First-principles data

We ran r2SCAN on Bi2IrO6 [P42/mnm] and found that its calculated band gap E_g is 0.00 eV.